| Crystal | Space group | Functional | Result |
|---|---|---|---|
| CsNaCdSe2 | I-4m2 | r2SCAN+rVV10 | hole mass (in the ab plane) 3.4 m_e; hole mass (along c) 0.46 m_e |
| Bi2MgF12 | P-1 | r2SCAN+rVV10 | hole mass (at 6° from b) 5.5 m_e; hole mass (at 19° from the normal to the bc plane) 31 m_e |
| Zn(H2PO4)2·2H2O | P2_1/c | r2SCAN+rVV10 | hole mass (along b) 2.7 m_e; hole mass (at 15° from c) 3.9 m_e; hole mass (at 15° from the normal to the bc plane) 20 m_e |
| TlNb2PS10 | Pc | r2SCAN+rVV10 | hole mass (at 7° from a) 1.3 m_e; hole mass (at 7° from the normal to the ab plane) 2.1 m_e; hole mass (along b) 42 m_e |
| NiTi2O2(PO4)2 | P2_1/c | r2SCAN+U | hole mass (at 10° from a) 4.5 m_e; hole mass (along b) 8.5 m_e; hole mass (at 10° from the normal to the ab plane) 13 m_e |
| Tl3DyBi2S6 | C2/m | r2SCAN+rVV10 | hole mass (at 7° from c) 0.61 m_e; hole mass (at 7° from the normal to the bc plane) 0.97 m_e; hole mass (along b) 1.1 m_e |
| NaPdPaTe3 | Cmcm | r2SCAN+rVV10 | hole mass (along a) 0.48 m_e; hole mass (along c) 2.5 m_e |
| PdH2I4 | P-1 | r2SCAN+rVV10 | hole mass (at 17° from the normal to the ac plane) 0.68 m_e; hole mass (at 14° from a) 1.4 m_e |